Calculated properties

Calculations on In3P2As in P-4m2 (P-4m2-ordered, unlike-pair fraction 22%) with HSE06 yield an energy measured from that of the P-4m2 ordering with an unlike-pair fraction of 44% of -0.497 meV/atom.